At the DFT-HSE06 level, Bi2InO4F(0 1 0) (space group C2/m) (d_slab = 8.5 Å) shows an ionization energy of 6.31 eV. At the optB88-vdW level, neutral hafnium on the tin site (site 1 of 2) in HfSnS4 (space group P3m1) (48-atom supercell, elemental reference states) (remark: doubtful: it includes the strain energy of another functional's geometry) shows a formation energy of -3.64 eV.